{"compound": "trigonal Be4Ti4N7", "space_group": "P-3m1, no. 164", "method": "DFT-r2SCAN", "formation energy [eV per atom]": -1.50}
{"compound": "NpNi2Ge2", "space_group": "I4/mmm", "method": "DFT-r2SCAN", "formation energy [eV per atom]": -0.58}
{"compound": "rhombohedral CsSrF3", "space_group": "R-3c, no. 167", "method": "DFT-r2SCAN", "formation energy [eV per atom]": -3.67}
{"compound": "cubic WBe2", "space_group": "Fd-3m, no. 227", "method": "DFT-PBE", "formation energy [eV per atom]": -0.30}
{"compound": "tetragonal Lu2BiO2", "space_group": "I4/mmm, no. 139", "method": "DFT-HSE06", "formation energy [eV per atom]": -2.75}
{"compound": "orthorhombic ordered BeSe0.5S0.5", "space_group": "Pna21, no. 33", "method": "HSEsol", "formation energy [eV per atom]": -1.08}
{"compound": "tetragonal UHf3N4", "space_group": "I4/mmm, no. 139", "method": "DFT-r2SCAN", "formation energy [eV per atom]": -1.75}
{"compound": "orthorhombic TaNb2SiB", "space_group": "Pmc21, no. 26", "method": "DFT-PBE", "formation energy [eV per atom]": -0.65}
{"compound": "trigonal K2Ag3Au3Se4", "space_group": "P-3m1, no. 164", "method": "DFT-HSE06", "formation energy [eV per atom]": -0.50}
{"compound": "K2LiIrO6", "space_group": "Fm-3m", "method": "DFT-r2SCAN", "formation energy [eV per atom]": -1.15}
{"compound": "rhombohedral ZnHf3P2N8", "space_group": "R-3m, no. 166", "method": "DFT-r2SCAN", "formation energy [eV per atom]": -0.93}
{"compound": "orthorhombic Ba2CaGa2Al2", "space_group": "Immm, no. 71", "method": "DFT-r2SCAN", "formation energy [eV per atom]": -0.37}
{"compound": "hexagonal CsIrSe2", "space_group": "P63/mmc, no. 194", "method": "DFT-PBE", "formation energy [eV per atom]": -0.58}
{"compound": "CsCd2Se3", "space_group": "C2/m", "system": "no spin", "method": "r2SCAN+rVV10", "formation energy [eV per atom]": -0.81}
{"compound": "cubic RaTe", "space_group": "Fm-3m, no. 225", "method": "DFT-PBE", "formation energy [eV per atom]": -1.69}
{"compound": "cubic CuHS", "space_group": "P213, no. 198", "method": "DFT-r2SCAN", "formation energy [eV per atom]": -0.20}
{"compound": "orthorhombic PbMnO3", "space_group": "Pnma, no. 62", "method": "r2SCAN+U", "formation energy [eV per atom]": -1.59}
{"compound": "Rb2Ce2ZnTe5", "space_group": "Cmcm", "method": "r2SCAN+rVV10", "formation energy [eV per atom]": -1.42}
{"compound": "monoclinic U2TaC2", "space_group": "C2/m, no. 12", "system": "no spin", "method": "DFT-r2SCAN", "formation energy [eV per atom]": -0.44}
{"compound": "monoclinic CaPb2TeO6", "space_group": "C2/c, no. 15", "method": "DFT-r2SCAN", "formation energy [eV per atom]": -1.73}
{"compound": "cubic ScIrTe", "space_group": "F-43m, no. 216", "method": "r2SCAN+rVV10", "formation energy [eV per atom]": -1.01}
{"compound": "tetragonal Ca2C3", "space_group": "I4/mmm, no. 139", "method": "DFT-r2SCAN", "formation energy [eV per atom]": -0.20}
{"compound": "hexagonal Th2RuTe", "space_group": "P63/mmc, no. 194", "method": "DFT-PBE", "formation energy [eV per atom]": -0.89}
{"compound": "monoclinic CsFeCrF7", "space_group": "P21, no. 4", "method": "r2SCAN+U", "formation energy [eV per atom]": -2.92}